Calculated properties

1. Ag (silver) (Im-3m, cubic): MEAM (force field) structural energy difference ΔE relative to the fcc phase 82.04 meV per atom